Calculated properties

Within LDA on r2SCAN+rVV10 geometries, a free-standing (111) film of 6 cation layers cut from polar orthorhombic (Pca21) HfO2 (polar axis c, with 1 × (OH⁻ added on the positive face and H⁺ added on the negative face), doped with 1 La for Hf and 1 interstitial H per 45 Å² cell, dopants in the outermost cation layer at the polarization's negative face) (remark: not checked against measurements) is found to have a dopant formation energy with H₂O and hexagonal La₂O₃ as sources and monoclinic HfO₂ as sink of -2.024 eV per La.